DFT results

Ni$_3$BeH [P4/mmm, #123] by r²SCAN -> phonon-limited resistivity at 300 K 6.0 μΩ cm
Cu$_3$AlSn [P$\bar{6}$m2, #187] by r²SCAN -> phonon-limited resistivity at 300 K 6.3 μΩ cm
ScWTcOs [F-43m] by r²SCAN -> phonon-limited resistivity at 300 K 9.2 μΩ cm
NiAs-type titanium monosulfide by PBEsol -> phonon-limited resistivity at 300 K 35.4 μΩ cm
MgBeSi [P4/nmm, #129] by PBEsol -> phonon-limited resistivity at 300 K 34.3 μΩ cm
Nb$_2$TcOs [Fm$\bar{3}$m, #225] by r²SCAN -> phonon-limited resistivity at 300 K 28.6 μΩ cm
LaThP$_2$ [R$\bar{3}$m, #166] by r²SCAN -> phonon-limited resistivity at 300 K 16.7 μΩ cm
ordered ScHf$_{0.5}$Zr$_{0.5}$Sb [P$\bar{4}$m2, #115] by r²SCAN -> phonon-limited resistivity at 300 K 50.5 μΩ cm